Computed values

| Formula | Space group | Case | Functional | Remark | Result |
|---|---|---|---|---|---|
| β-Si₃N₄(0001) with NH₂ at 6.0 × 10¹⁴ cm⁻² and NH at 6.0 × 10¹⁴ cm⁻² | - | reaction N-H* + InEt3 → N-InEt2* + C2H6 (first ligand exchange), 1.50 nm² cell | HSE06-D3(BJ)//r2SCAN+rVV10 | - | lowest unoccupied level of the slab (after the step, with any gaseous product gone, relative to vacuum) -0.97 eV |
| bare AlN(10-10) | - | ordered monolayer of the sulfonic acid C10H5F17O3S (R-SO3H → RSO3* + H*, R = 1H,1H,2H,2H-perfluorodecyl, H* on a surface anion), 2.16 molecules per nm², 1 per cell | rev-vdW-DF2 | not checked against measurements | reaction energy per molecule (from the uncoated surface and the gas, negative if favourable) -5.55 eV; reaction energy per area (from the uncoated surface and the gas, negative if favourable) -12.0 eV/nm² |
| monoclinic hafnium dioxide | - | complex formed by H in an interstitial position and Ta at the Hf position, charge -1, C1 symmetry, local vibrational mode: the highest of 3, mainly a stretch of Ta-H | HSE06 at r2SCAN's lattice | - | harmonic wavenumber 1762 cm-1 |
| gas-phase dissociative ionization e⁻ + As(NEtMe)2(OH) → As(NEtMe)(OH)⁺ + NEtMe + 2 e⁻ | - | - | r2SCAN-D4//ωB97X-D3(BJ) | not checked against measurements | thermochemical threshold energy at 0 K 8.46 eV |
| rutile TiO2 with 4 interstitial H and 1 Ti vacancy in 16 formula units | - | lowest arrangement found, stress-free, space group P1, the ideal rutile cell's axes a ≤ b, single domain at 0 K and fixed strain | LDA | the same calculation in r2SCAN+rVV10 missed its lab check; the rutile cell can't hold a distortion that may lower it; functionals disagree over twofold along one direction; the cell is polar, so this may be a frozen ferroelectric's response; undoped rutile TiO2 comes out much too soft | mean static permittivity 154; static permittivity along a 130; static permittivity along b 129; static permittivity along c 204 |
| Si(100)-(2×1) with 0.5 ML OH and 0.5 ML H (one of each on every dimer, OH all on one side of the row) | - | band of the skeletal bend at Mo bonded to four O (mixed with the motion of the slab's own bonds; one mode per cell) at the reacting site after the step O-H* + O-MoO2Cl* → (O)2MoO2* + HCl (earlier: MoO2Cl2 binds at O-H and loses Cl as HCl), 1.2 nm² cell | rev-vdW-DF2 | the product may have lower forms; less sure, as it couples to atoms that were held | harmonic wavenumber 324 cm-1 |
| cubic indium sesquioxide | - | Ir at the In position, charge +3, spin 3/2, on the In site with 6 O at a mean 2.18 Å, about S6 symmetry, nucleus: In with 6 O at 2.09 to 2.38 Å, 3.4 Å from the atom with the most spin, mean of 6 alike | DD-PBE0 on HSE06 geometries | the isotropic part lacks core polarization | isotropic ¹¹⁵In hyperfine coupling a -1.51 MHz; axial ¹¹⁵In hyperfine coupling b (A∥ = a + 2b) 2.86 MHz |
| polar o-phase (Pca21) ZrO₂ (001) film with 5 layers of metal ions and vacuum on both sides | - | polar axis c, bare, faces named by its polarization as cut | r2SCAN+rVV10 | not checked against measurements; the film left that phase as it relaxed, and what it became depends on the search | excess stress per face along the cell's 5.06 Å edge (positive if tensile) 0.79 N/m; excess stress per face perpendicular to the cell's 5.06 Å edge (positive if tensile) 5.48 N/m; magnitude of the shear excess stress per face along the cell's 5.06 Å edge 0.60 N/m |
| CH3 adsorbed on Mo(321) precovered with 1.2 C6H6 per nm² | - | 1.67 nm² cell | r2SCAN+rVV10//rev-vdW-DF2 | the same calculation in rev-vdW-DF2 missed its lab check on clean surfaces; the clean surface's cell may differ in width | change in adsorption energy from the clean surface (positive if weaker) 0.06 eV |
| (Ca, Zr) co-doped layered hexagonal AlN with 8.33% Ca and 8.33% Zr on the cation sites, layers held flat | - | clamped to the wurtzite phase's (0001) plane at +3% biaxial strain, one quasi-random Al40Ca4Zr4N48 cell | r2SCAN+rVV10 | - | effective coordination number of N 3.9; mean bond length of N 1.933 Å |
| reaction 1/2 [RhCl(CO)2]2(g) + 1/2 H2(g) → Rh(s) + 2 CO(g) + HCl(g) | - | - | RPBE//rev-vdW-DF2 | this method missed its lab check, putting depositions too far uphill | reaction free energy with each gas at 1 bar (200 °C) 0.24 eV; reaction free energy with each gas at 1 bar (300 °C) -0.04 eV; reaction free energy with each gas at 1 bar (400 °C) -0.32 eV |
| (Zn, Si) co-doped layered hexagonal AlN with 16.7% Zn and 16.7% Si on the cation sites, layers held flat | - | clamped to the wurtzite phase's (0001) plane at +2% biaxial strain, one quasi-random Al32Zn8Si8N48 cell | LDA | not checked against measurements | lattice constant a 3.141 Å; lattice constant c 4.372 Å |
| H/Ge(110) at a coverage of one H on every top-layer Ge atom | - | etch step (*Ge)(*GeH)2GeH → the surface without it + GeH2(g) (GeH2 leaving, with its neighbour's H), 1.36 nm² cell | r2SCAN+rVV10 | the saddle covers only part of the step | change in the cell's outward dipole (at the transition state, from the surface before the step) 0.03 e Å; Hirshfeld charge of the reacting H atom (at the transition state) -0.10 e |
| CCHCHCHC* → CCHCHCC* + H* over the clean Al-terminated D023-ZrAl₃(110) surface | - | - | optB88-vdW//rev-vdW-DF2 | not checked against measurements | reaction energy (each species adsorbed separately) 0.20 eV |
| alpha-gallium(III) nitride | - | complex formed by S at the N position and Be at the Ga position, in its lowest form at each charge | HSE06 | not checked against measurements | relaxation volume (charge 0) 4.4 Å³; slope of the formation energy with tensile biaxial strain in the (001) plane (charge 0) -86 meV/%; slope of the formation energy with tensile strain under uniaxial stress along [100] (charge 0, minimum over orientations) -39 meV/%; slope of the formation energy with tensile strain under uniaxial stress along [100] (charge 0, maximum over orientations) -9 meV/% |
| titania (TiO₂) | P4₂/mnm, No. 136 | (111) surface plane, rutile-type structure, 15.3 Å slab, relaxed in the 1×1 cell, a corrugated cut whose sides interlock by 0.24 Å, with O outermost on both sides, on one of the slab's two faces, for the Ti atom 0.57 Å below the outermost atom | r2SCAN | may depend on the slab's thickness; the clean faces are a reconstruction, which may need heat to form | outward displacement from the bulk site 0.86 Å; lateral displacement from the bulk site 1.94 Å; Bader charge 2.24 e; shortest Ti-O distance 1.759 Å |
| amorphous indium gallium oxide with an atomic In:Ga ratio of 2:1 | - | In atom (bonded to 6 O; 3.00 Å from the defect) at an O vacancy holding one H (charge -1; as H on metal; the missing O was bonded to 1 In and 2 Ga; nearest metals Ga at 1.7 Å, Ga at 1.9 Å, In at 1.9 Å, In at 3.2 Å and In at 3.3 Å) | LAK on r2SCAN geometries | such values missed their lab check, which had only other elements; a learned potential made the glass; it may ionize in a larger cell; metals trap two of the electrons, and in HSE06 such forms are almost never as stable as charge +1 | quadrupole coupling C_Q of ¹¹⁵In 148 MHz |
| the reaction SiH3N(CH3)2* → N(CH3)2* + SiH3* on Si-terminated NbSi2(10-12) precovered with 3.9 N(CH3)2 per nm² | - | 1.53 nm² cell | optB88-vdW//rev-vdW-DF2 | the same calculation in rev-vdW-DF2 missed its lab check on clean surfaces' barriers; an adsorbed state may be short-lived; the layer rearranges into a higher form than its reference, and a lower one may exist; the barrier may be far too high, as the top wasn't joined to the reactant; a lower path, on which other bonds change too, may exist; no saddle, as the path falls straight to the products | energy of the proposed path's top above the adsorbed reactant 1.48 eV |
| [Ba(C₁₀H₁₂N₂O₈)(H₂O)₂]²⁻ anion in water | - | roughly dodecahedral, singlet, ligand bound by 2 amine N and 4 carboxyl O; ligand, in any protonation state: ethylenediaminetetraacetate | B3LYP-D4/C-PCM with no outer waters | - | shortest bond length from Ba to the ligand's carboxyl O 2.682 Å; longest bond length from Ba to the ligand's carboxyl O 2.800 Å; shortest bond length from Ba to the ligand's amine N 2.943 Å; longest bond length from Ba to the ligand's amine N 2.959 Å; shortest bond length from Ba to water 2.854 Å; longest bond length from Ba to water 2.945 Å |
| cubic zinc-blende Al₀.₇₅Sc₀.₂₅N with 8.33% of the cations substituted by Ca and 8.33% by Ti | - | stress-free, one quasi-random Al28Sc12Ti4Ca4N48 cell | PBEsol | not checked against measurements | energy relative to the wurtzite phase 115.7 meV per formula unit |
| the reaction SiBr* + H* → HBr* + Si* on Si/Ti-terminated C54-TiSi2(131) (axes a < b < c) | - | - | harmonic transition-state theory on rev-vdW-DF2 | this method missed its lab check on barriers; a lower minimum lies just before the saddle; the saddle is mainly another motion than the bond's breaking | log10 of the forward rate constant in s⁻¹ (200 °C, per site at unit coverages) 10.0; log10 of the forward rate constant in s⁻¹ (300 °C, per site at unit coverages) 10.6; log10 of the forward rate constant in s⁻¹ (400 °C, per site at unit coverages) 11.1 |
| (111) surface of CdF₂ | - | reaction Cd* + NH3(g) → Cd(NH3)* at a top Cd atom (originally bonded to 7 F), 1.50 nm² cell | r2SCAN+rVV10 | not checked against measurements | reaction energy of the ligand's uptake -1.09 eV |
| amorphous In-Ga-Zn oxide (In:Ga:Zn = 1:4:1) | - | Ga atom (bonded to 5 O; 3.92 Å from the defect) at an O vacancy holding one H (charge +1; as H on metal; the missing O was bonded to 2 Ga; nearest metals Ga at 1.8 Å, Ga at 2.4 Å, Zn at 2.7 Å, Ga at 2.9 Å and Zn at 3.0 Å) | LAK on r2SCAN geometries | such values missed their lab check; a learned potential made the glass; the sign means little, as η is near 1 | quadrupole coupling C_Q of ⁷¹Ga 20.5 MHz |
| tin-doped c-BN (F-43m) (Sn on 6.25% of B sites, 5.3×10²¹ Sn atoms per cm³) | - | periodic array of neutral dopants, at the undoped r2SCAN lattice, no spin-orbit coupling | HSE06 on r2SCAN geometries | this method missed its lab check | computed change in the band gap (undoped host with as many electrons in jellium) -0.188 eV; optical effective mass (undoped host with as many electrons in jellium) 0.452 m_e; unscreened plasma energy (undoped host with as many electrons in jellium) 4.03 eV |
| gaseous FeCp(SiH3)(CO)2 | - | name: dicarbonyl(cyclopentadienyl)(silyl)iron | G0W0@ωB97X-D3(BJ)//ωB97X-D3(BJ) | not checked against measurements | binding energy of occupied level 7 (counted from the highest, with levels of like energy grouped) 11.7 eV; binding energy of occupied level 8 (counted from the highest, with levels of like energy grouped) 11.8 eV; binding energy of occupied level 9 (counted from the highest, with levels of like energy grouped) 13.7 eV; binding energy of occupied level 10 (counted from the highest, with levels of like energy grouped) 14.3 eV; binding energy of occupied level 11 (counted from the highest, with levels of like energy grouped) 14.7 eV; binding energy of occupied level 12 (counted from the highest, with levels of like energy grouped) 14.9 eV |
| hexagonal boron nitride | - | complex formed by antisite N on the B sublattice and C at the B position, at the measured lattice, charge -1 | r2SCAN | - | Bader charge of B (one atom 3.9 Å from the defect's centre) 2.21 e; Bader charge of N (one atom 4.0 Å from the defect's centre) -2.22 e |
| interstitial O atom in the vicinity of the a-Al₂O₃/a-In₃GaZn₂O₈ interface | - | 2.9 Å into the amorphous Al2O3 from interface 2, bonded to 2 Al + 1 In at charge +2, bonded to 2 Al + 1 Zn at charge -2 | HISS | one site in one model; includes a wider rearrangement of the stack; the defect moves or rebonds away from this site; not converged with the cell's size; its depth differs with its charge; the same calculation in HSE06 missed its lab check | effective correlation energy U (charge -1) -1.35 eV |
| β-ZrF4(100) | - | ligand transfer F* + TiCl4 → Cl* + TiFCl3, which hands Cl to a top Zr atom (originally bonded to 6 F; already with 2 Cl in place of as many F), 1.54 nm² cell | RPBE//r2SCAN+rVV10 | not checked against measurements; other bonds change too | reaction energy (from the separated reactants to the separated products) 0.23 eV; reaction energy (from the separated reactants to the adsorbed products, before desorption) 0.53 eV; desorption energy of the gaseous product -0.31 eV |
| YAG (Y3Al5O12) | Ia-3d | vanadium (V, which isn't a vacancy) on Al's site, on the 16a site with 6 O neighbours at a mean 1.92 Å | HSE06 | less sure for a partly filled d or f shell; the host's gap may be too narrow; this method missed its lab check | transition level above valence band (+2/+1) 1.31 eV; transition level below conduction band (+2/+1) 4.97 eV; transition level above valence band (+1/0) 2.77 eV; transition level below conduction band (+1/0) 3.52 eV; transition level above valence band (0/-1) 5.07 eV; transition level below conduction band (0/-1) 1.21 eV |
| Ru-site B in amorphous Ru₄₆W₂₈N₂₆ | - | mean over sites | r2SCAN | a learned potential made the glass | Bader charge of B 0.71 e; Bader volume of B 6.3 Å³; magnetic moment of B 0 μB; distance from B to its nearest atom 1.45 Å |
| Al3Ir | P63/mmc | free-standing 3.1 nm thick (0001) film, 24 atomic layers, both faces Al-terminated and cut 1.32 Å above the next Al/Ir layer, 300 K, current along [1-100] | RPBE on rescaled r2SCAN geometries | not checked against measurements | ballistic conductance per width 12.2 G₀/nm; ballistic conductance per cross-sectional area 0.301 ×10¹⁵ S/m²; ratio to the bulk's ballistic conductance per area 1.18; ratio to the bulk's conductivity (at the same constant relaxation time) 1.24; share of the ballistic conductance in the majority spin channel 58 % |
| hydrogen-passivated Si₀.₅Ge₀.₅(100)-2×1 surface with a single H bonded to every dimer atom | - | etch step (*Ge)(*Si)(*SiH)GeH + HF(g) → (*Ge)(*SiH)GeHF + *SiH (HF breaking the Ge-Si back bond), at the Ge that starts bonded to H at 1.54, Si at 2.40, Si at 2.46 and Ge at 2.44 Å, whose 2.40 Å bond breaks, 1.22 nm² cell | HSE06-D3(BJ)//r2SCAN+rVV10 with a ωB97M-V cluster correction | not checked against measurements; one random arrangement of the alloy | adsorption energy before reaction (negative if bound) -0.19 eV; reaction energy (from the separated reactants to the product) 0.26 eV |